Calculated properties

formula  symmetry  system  functional  remark  result
Sr₆CSeCl₆  #123  neutral missing Cl atom (VCl) (site 1 of 3), cell size N_atoms = 28  vdW-DF2  doubtful: the moment doesn't fit the electron count, so bands are partly filled on this k-mesh  net spin moment of the cell 1.122 μB; largest spin moment on one atom 0.062 μB
ZnTiN2  I-42d  neutral Zn-on-Ti antisite, 40-atom cell  r²SCAN  -  net spin moment of the cell 2 μB; largest spin moment on one atom 0.235 μB
orthorhombic ZnSiN₂  #33  In dopant on a Si site (InSi), 1 of 8 replaced  r²SCAN  -  net spin moment of the cell 1 μB; largest spin moment on one atom 0.147 μB
Ga₄In₂N₅As  #143  neutral missing In atom (VIn) (4-fold site), cell size N_atoms = 36  MS0  -  net spin moment of the cell 3 μB; largest spin moment on one atom 0.516 μB
CdZn3O4  P-43m  N substituting for O, 1 in 16  TASK  -  net spin moment of the cell 1 μB; largest spin moment on one atom 0.525 μB
Sc₂S₃  #70  Ru dopant on a Sc site (RuSc) (site 2 of 2), 1 of 16 replaced  r²SCAN  -  net spin moment of the cell 1 μB; largest spin moment on one atom 0.741 μB
Zn₂SrF₆  #162  neutral missing F atom (VF), cell size N_atoms = 27  LDA  doubtful: a missing or small moment may come from starting with too little spin, or none  net spin moment of the cell 0.000 μB; largest spin moment on one atom 0.000 μB
Bi₂Mn₂Ca  #164  Ga dopant on a Mn site (GaMn), 1 of 12 replaced  LDA  -  net spin moment of the cell 5.937 μB; largest spin moment on one atom 4.556 μB
rock-salt CaO  Fm-3m  In substituting for Ca, 1 in 27  r²SCAN  -  net spin moment of the cell 1 μB; largest spin moment on one atom 0.275 μB
ZnGaAlS4  I-4  Bi substituting for Zn, 1 in 5  r²SCAN  -  net spin moment of the cell 0.996 μB; largest spin moment on one atom 0.317 μB
Mg2CdZnSe4  P3m1  neutral Cd vacancy, 32-atom cell  LDA  doubtful  net spin moment of the cell 0.236 μB; largest spin moment on one atom 0.115 μB
cubic GaSb  -  Mn dopant on a Ga site (MnGa), 1 of 16 replaced  DD-r²SCANH  doubtful  net spin moment of the cell 4 μB
AlInCaF₆  #149  neutral Cu interstitial (Cuᵢ), cell size N_atoms = 27  r²SCAN  -  net spin moment of the cell 1 μB; largest spin moment on one atom 0.168 μB
AlBiO₃  #99  Ti dopant on an Al site (TiAl), 1 of 8 replaced  GAM  doubtful: the moment doesn't fit the electron count, so bands are partly filled on this k-mesh  net spin moment of the cell 0.703 μB; largest spin moment on one atom 0.594 μB
MnKCl₃  #2  neutral missing Cl atom (VCl) (site 3 of 3), cell size N_atoms = 30  LDA  doubtful: the moment doesn't fit the electron count, so bands are partly filled on this k-mesh  net spin moment of the cell 0.694 μB; largest spin moment on one atom 4.471 μB
SrSnO3  Imma  Ag substituting for Sn, 25% Ag  r²SCAN+rVV10  -  net spin moment of the cell 1 μB; largest spin moment on one atom 0.376 μB
Mn₃Pb₃P₂TeO₁₄  #150  Ge dopant on a P site (GeP), 1 of 4 replaced  r²SCAN+rVV10  not the ground state  net spin moment of the cell 29 μB; largest spin moment on one atom 4.252 μB
scheelite-type BaWO4  I41/a  Na substituting for Ba, 1 in 8  PBEsol  -  net spin moment of the cell 0.953 μB; largest spin moment on one atom 0.056 μB
ilmenite NiTiO3  R-3  Cd substituting for Ni, 1 in 8  PBEsol  not the ground state  net spin moment of the cell 14 μB; largest spin moment on one atom 1.515 μB
VBa₃O₆  #36  Cs dopant on a Ba site (Cs_Ba) (7-fold site), 16.7% Cs doping  HSEsol  doubtful: the cells may differ in a second way, such as a distortion that only some of them made, so their differences needn't come from the stated change  net spin moment of the cell 1 μB
AlSb  F-43m  Ag substituting for Al, 1 in 27  LDA  doubtful: the moment doesn't fit the electron count, so bands are partly filled on this k-mesh  net spin moment of the cell 0.682 μB; largest spin moment on one atom 0.084 μB
ZnGeO3  Pnma  Bi substituting for Ge, 1 in 8  HLE17  doubtful: the k-mesh, or the interpolation on it, may be too coarse  net spin moment of the cell 0.925 μB
L12 FePd3  Pm-3m  Ir substituting for Fe, 1 in 8  r²SCAN+rVV10  doubtful  net spin moment of the cell 33.44 μB
Mn₂Na₃SbO₆  #12  neutral missing Mn atom (VMn), cell size N_atoms = 48  r²SCAN  -  net spin moment of the cell 3 μB; largest spin moment on one atom 4.379 μB
BeLa3AlS7  P63  Bi substituting for S (site 1 of 3), 1 in 28  OFR2  -  net spin moment of the cell 1 μB; largest spin moment on one atom 0.321 μB
AlCoCl₆  -  neutral missing Cl atom (VCl) in a sheet, cell size N_atoms = 32  r²SCAN+rVV10  doubtful: the run may have ended in a false, metastable or unconverged electronic or spin state  net spin moment of the cell 13 μB; largest spin moment on one atom 2.878 μB
SnCdCu₂Se₃Te  #1  Nb dopant on a Sn site (NbSn), 1 of 5 replaced  vdW-DF2  doubtful: the moment doesn't fit the electron count, so bands are partly filled on this k-mesh  net spin moment of the cell 0.741 μB; largest spin moment on one atom 0.562 μB
tetragonal TiSrO₃  #140  Ta dopant on a Sr site (TaSr), 1 of 8 replaced  r²SCAN+rVV10  -  net spin moment of the cell 3 μB
Zr2TiS4Se2  Cm  neutral S vacancy (site 4 of 4), 36-atom cell  optB86b-vdW  -  net spin moment of the cell 1.916 μB; largest spin moment on one atom 0.397 μB
α-TeO₂  #92  Sc dopant on a Te site (ScTe), 1 of 16 replaced  r²SCAN  -  net spin moment of the cell 1 μB; largest spin moment on one atom 0.091 μB
wurtzite MgTe  -  Si dopant on a Te site (SiTe), 1 of 18 replaced  PBE0  -  net spin moment of the cell 2 μB; largest spin moment on one atom 0.403 μB
pyrite-type PdN₂  #205  vanadium dopant on a Pd site, 1 of 16 replaced  MS0  doubtful: the moment doesn't fit the electron count, so bands are partly filled on this k-mesh  net spin moment of the cell 2.816 μB; largest spin moment on one atom 2.324 μB